Calculations on the Li_Al-Zn_Al associate in AlN (aluminum nitride) (charge 0, spin 3/2, about Cs symmetry, nucleus: Al with 4 N at 1.87 to 1.89 Å, 1.89 Å from the atom with the most spin, mean of 2 alike, the lower in isotropic coupling's size of 2 such) with r2SCAN on HSE06 geometries (remark: the isotropic part lacks core polarization) yield an isotropic ²⁷Al HFCC of -8.62 MHz and a ²⁷Al anisotropic hyperfine constant b (A∥ = a + 2b) of 0.29 MHz.
With HSE06, we obtain for Ge on Al's site next to Zn on Al's site in alpha-Al2O3 in R-3c (charge -1, spin 1/2, about C3 symmetry, nucleus: Al with 6 O at 1.85 to 2.00 Å, 3.56 Å from the atom with the most spin, mean of 3 alike) (remark: this charge is never the stable one; the isotropic part lacks core polarization) an isotropic ²⁷Al HFCC of 3.62 MHz and a ²⁷Al anisotropic hyperfine constant b (A∥ = a + 2b) of 0.71 MHz.